formula; space group; case; functional; remark; result
cubic diamond (carbon); -; Sn–vacancy pair, total spin moment of 1 μB in the +1 charge state and 2 μB in the 0 charge state; DD-r²SCAN; -; "mass-weighted displacement ΔQ between charge states +1 and 0 0.17 amu^½ Å; maximum displacement of any atom between the q = +1 and q = 0 geometries 0.01 angstrom"
pristine (001) facet of C54-type TiSi2; -; "C atom (bonded to 3 H and Si; one of 3 alike) of intact adsorbed SiMe3(OMe), surface coverage 0.64 nm⁻²"; r²SCAN on r²SCAN+rVV10 geometries; "the thin slab distorts; the surface is metastable, as it has a lower form; at best metastable, as a reacted form is lower; a bond of the surface opens"; "Bader effective charge of carbon in the ground state -0.76 e; initial-state C 1s CLS range over like atoms (max − min) 0.11 eV"
a single In adatom at a B step (with a triangular microfacet) of Zn(0001); -; -; transition-state theory on RPBE with r²SCAN+rVV10's prefactor; "the same calculation in r2SCAN+rVV10 missed its lab check on barriers; the prefactor is assumed, and may be tenfold off"; "step-down rate per path via exchange with a step-edge atom at 25 °C 1.1e+09 s⁻¹; step-down rate per path via exchange with a step-edge atom at 100 °C 4.2e+09 s⁻¹; step-down rate per path via exchange with a step-edge atom at 250 °C 2e+10 s⁻¹"
wurtzite GaN; P63mc; Ca on Ga's site next to interstitial Li, charge +1, spin 1/2, about Cs symmetry, nucleus: Ga with 4 N at 1.92 to 1.96 Å, 1.96 Å from the atom with the most spin, mean of 2 alike; r²SCAN on HSE06 geometries; -; "⁶⁹Ga quadrupolar coupling constant C_Q 21.4 MHz; site spin magnetisation (Voronoi-cell integration) -0.009 electrons"